{"formula": "In4Zn2Se7S", "sg": "Pm", "xc": "LDA", "remark": "doubtful: it includes the strain energy of another functional's geometry", "energy relative to the composition-weighted average of ZnIn2S4 and ZnIn2Se4 in their R3m forms [meV per atom]": 0.502}
{"formula": "In4Zn2SeS7", "sg": "Pm", "xc": "LDA", "remark": "doubtful: it includes the strain energy of another functional's geometry", "energy relative to the composition-weighted average of ZnIn2S4 and ZnIn2Se4 in their R3m forms [meV per atom]": -3.229}